Formula; Space group; Case; Theory; Remark; Result
SrWON2; P1; -; HSE06 + spin-orbit coupling; -; "intrinsic conductivity per unit relaxation time (σ/τ) along the best-conducting principal axis at T = 600 K 1.8e-05 ×10¹⁸ per Ω m s; electrical conductivity divided by relaxation time (undoped, second-best conducting axis, 600 K) 1.3e-05 ×10¹⁸ per Ω m s; σ_3/τ (undoped, 600 K) 6.3e-06 ×10¹⁸ per Ω m s"
tetragonal SrMgAu₂Sn; I4̄m2, No. 119; -; r2SCAN meta-GGA; -; "principal EFG component V_zz at the Au site 22.4 ×10²¹ V/m²; Au-site field-gradient asymmetry parameter 0.25; magnitude of the Au quadrupole coupling constant 297 MHz; max. NQR freq. (Au) 150 MHz"
RhSbS; P213; -; r2SCAN meta-GGA; -; electron effective mass including polaronic renormalisation 2.5 m_0
baddeleyite-type hafnium oxide; -; substitutional silicon on the hafnium site (Si_{Hf}), in the growth that favours it most; r2SCAN with HSE06 band edges; further charges may be stable; formation energy (charge -2, Fermi level at VBM) 12.34 eV
trigonal La₃Al₂CrO₉; P3̄m1, No. 164; -; r2SCAN + spin-orbit coupling; -; MAE/V 0.011 MJ/m³
tetragonal VFe₆Ge; P4/mmm, No. 123; -; r2SCAN + spin-orbit coupling; -; "MAE/V -0.29 MJ/m³; magnetocrystalline energy -0.025 meV per magnetic atom"
orthorhombic Y₃Au₂Zn₂Si₄; Immm, No. 71; -; r2SCAN meta-GGA; -; "principal EFG component V_zz at the Au site 15.8 ×10²¹ V/m²; Au-site field-gradient asymmetry parameter 0.30; magnitude of the Au quadrupole coupling constant 208 MHz; max. NQR freq. (Au) 106 MHz"
orthorhombic EuSi (europium monosilicide); Cmcm, No. 63; -; r2SCAN+U; -; Weiss temperature θ_W 92 K
tetragonal Sr₂CoAuN; P4/mmm, No. 123; 197Au Mössbauer spectrum; r2SCAN meta-GGA; -; "quadrupole splitting (QS) at the Au site -0.53 mm/s; principal EFG component V_zz at the Au site -4.97 ×10²¹ V/m²; Au-site field-gradient asymmetry parameter 0.00"
orthorhombic MgPd₂PtO₆; Cmmm, No. 65; -; HSE06 + spin-orbit coupling; -; "undoped electrical conductivity over relaxation time along the a axis at 300 K 0.0013 ×10¹⁸ per Ω m s; undoped electrical conductivity over relaxation time along the a axis at 600 K 0.096 ×10¹⁸ per Ω m s; undoped electrical conductivity over relaxation time along the a axis at 900 K 0.52 ×10¹⁸ per Ω m s; undoped conductivity σ along lattice vector b divided by scattering time τ at 300 K 0.0016 ×10¹⁸ per Ω m s; undoped conductivity σ along lattice vector b divided by scattering time τ at 600 K 0.078 ×10¹⁸ per Ω m s; undoped conductivity σ along lattice vector b divided by scattering time τ at 900 K 0.38 ×10¹⁸ per Ω m s"
tetragonal erbium phosphate; -; substitutional carbon on the oxygen site (C_{O}), in the growth that favours it most; r2SCAN with HSE06 band edges; further charges may be stable; formation energy (charge +3, Fermi level at VBM) -0.27 eV
monoclinic IrZn₄; C2/c, No. 15; -; r2SCAN meta-GGA; -; "principal EFG component V_zz at the Ir site 9.26 ×10²¹ V/m²; Ir-site field-gradient asymmetry parameter 0.83; magnitude of the Ir quadrupole coupling constant 183 MHz; max. NQR freq. (Ir) 101 MHz"
tetragonal EuIrSiN; P4/nmm, No. 129; -; r2SCAN+U; -; Weiss temperature θ_W 44 K
AgFeO2; C2/c; -; r2SCAN + spin-orbit coupling; -; "MAE/V 0.13 MJ/m³; magnetocrystalline energy 0.041 meV per magnetic atom"
θ-Al2O3; C2/m; vacancy of O next to a vacancy of O; PBE0; -; "metastable (2+/+) CTL above the VBM 3.81 eV; metastable (+/0) CTL above the VBM 3.81 eV"
orthorhombic Y₂CoAu; Amm2, No. 38; -; r2SCAN meta-GGA; -; "AFM–PM transition temperature T_N 294 K; mean-field transition temperature T_MF 400 K; Weiss temperature θ_W 308 K; magnon bandwidth 267 meV; maximum magnon velocity 33 km/s"
cubic VFeNiSi; F4̄3m, No. 216; -; r2SCAN + spin-orbit coupling; -; "Fe orbital moment for magnetization along the b axis 0.022 μB; Fe orbital magnetic moment (spin quantization axis along a) 0.020 μB; Ni orbital magnetic moment (spin quantization axis along a) 0.017 μB"
TaIrAu; Imm2; 197Au Mössbauer spectrum; r2SCAN meta-GGA; -; "quadrupole splitting (QS) at the Au site -1.08 mm/s; principal EFG component V_zz at the Au site -10.1 ×10²¹ V/m²; Au-site field-gradient asymmetry parameter 0.01"
tin (100)/titanium dioxide (110) (rutile structure) interface; -; -; r2SCAN+rVV10; this method failed a lab check: a work of adhesion's change between two substrates; "separation work 0.56 J/m²; work of adhesion (capped at twice the metal surface energy) 0.56 J/m²; Young's contact angle 93 °"
hexagonal Ni₃RuIr₃; P6₃/m, No. 176; -; r2SCAN meta-GGA; -; "principal EFG component V_zz at the Ir site 1.89 ×10²¹ V/m²; Ir-site field-gradient asymmetry parameter 0.87; magnitude of the Ir quadrupole coupling constant 37.3 MHz; max. NQR freq. (Ir) 20.9 MHz"
Pca21 HfO2(110) on P3121 BeF2(10-10); -; -; r2SCAN+rVV10; -; smallest cross-interface atomic separation 1.53 angstrom
monoclinic Pd₂Pt₃Cu₄; C2/m, No. 12; -; r2SCAN meta-GGA; -; "principal EFG component V_zz at the Pd site 0.51 ×10²¹ V/m²; Pd-site field-gradient asymmetry parameter 0.67; magnitude of the Pd quadrupole coupling constant 8.16 MHz; max. NQR freq. (Pd) 2.28 MHz"
RaOsF6; R-3m; -; r2SCAN meta-GGA; -; "principal EFG component V_zz at the Os site -51.1 ×10²¹ V/m²; Os-site field-gradient asymmetry parameter 0.00; magnitude of the Os quadrupole coupling constant 1063 MHz; max. NQR freq. (Os) 531 MHz"
orthorhombic UIr; Cmcm, No. 63; 193Ir Mössbauer spectrum; r2SCAN meta-GGA; -; "quadrupole splitting (QS) at the Ir site -3.38 mm/s; principal EFG component V_zz at the Ir site -20.1 ×10²¹ V/m²; Ir-site field-gradient asymmetry parameter 0.76"